First-principles data

ordered AlP0.5As0.5 (space group No. 160) was studied in GW (G0W0@PBE), where its theoretical bandgap energy equals 2.1 eV.

CaLa (space group P4/mmm) (1 + 1 superlattice) was studied in PBE, where its average DOS within approximately ±0.4 eV of the Fermi level equals 1.708 states/eV per atom.

Within PBE+D3(BJ), a sheet of Bi2Te2S is found to have a formation energy of -0.2 eV/atom.

Within PBE, TiPdCdZn (space group No. 25) (remark: doubtful: the average over energy may be far from the value at the Fermi level itself, and can even change the other way) is found to have an average DOS within approximately ±0.4 eV of the Fermi level of 0.756 states/eV per atom.

Within PBEsol, InAlO3 (space group No. 8) is found to have an average electron effective mass of 0.27 m_0.

Within r²SCAN+rVV10, CoPtPdNi (space group Pmmm) is found to have a magnetic moment of 1.0 Bohr magnetons per atom.

Within revPBE+D3(BJ), SnPbGe2P2As2 (space group Cm) (2 + 2 superlattice) is found to have a formation energy of 0.0 eV/atom.

Within LDA, ZrSnS4 (space group No. 156) is found to have a theoretical bandgap energy of 0.8 eV.

NaLiTeSe (space group P3m1) (2 + 2 superlattice) was studied in r2SCAN, where its formation energy equals -0.9 eV/atom.

Within PBEsol, HfZr3C2N2 (space group Pmm2) (2 + 2 superlattice) is found to have an average DOS within approximately ±0.4 eV of the Fermi level of 0.204 states/eV per atom.

Within PBE+D3(BJ), TiSnS4 (space group No. 156) is found to have a cell volume per atom of 21 Å³ per atom.

molybdenum sulfide selenide (space group No. 7) (2 + 2 superlattice) was studied in PBE+D3(BJ), where its average bond length from S to its 3 closest atoms equals 2.400 Å and its average bond length from Se to its 3 closest atoms equals 2.527 Å.